{"compound": "HfPdCu2", "space_group": "Pmmn", "system": "(001) surface", "method": "r²SCAN", "WF [eV]": 4.5}
{"compound": "(105)-oriented In3SbTe2 surface", "space_group": "Immm", "method": "RPBE", "surface energy γ [J m⁻²]": 0.1}
{"compound": "Pt3Te2", "space_group": "R32", "method": "r2SCAN+rVV10", "compression modulus [GPa]": 126}
{"compound": "beta1-Cu3Al", "space_group": "Fm-3m", "system": "(331) surface", "method": "r²SCAN", "WF [eV]": 4.6}
{"compound": "(41-50)-oriented Y3Pd4 surface", "space_group": "R-3", "method": "r²SCAN", "surface energy γ [J m⁻²]": 1.3}
{"compound": "(102)-oriented Cu2AlBSe4 surface", "space_group": "I-4", "system": "against: water", "method": "band alignment (HSE06, as a correction to r2SCAN+rVV10)", "height of the HSE06 conduction band edge above the water reduction level at pH 7 [eV]": 0.81, "band-edge overpotential for oxygen evolution χ(O₂) at pH 7 (HSE06) [eV]": 0.60, "limiting driving force for water splitting at pH 7 (HSE06) [eV]": 0.60}
{"compound": "Na2PtTe2", "space_group": "Cmc21", "system": "(010) surface", "method": "r²SCAN", "ΔE_OH* (r2SCAN) [eV]": -0.52, "ΔE_OOH* (r2SCAN) [eV]": 2.87, "r²SCAN relative adsorption energy ΔΔE_ads(OH − OOH) [eV]": -3.388}
{"compound": "BaRu3Sn6", "space_group": "Cmcm", "method": "r²SCAN", "E_form [eV/atom]": -0.3}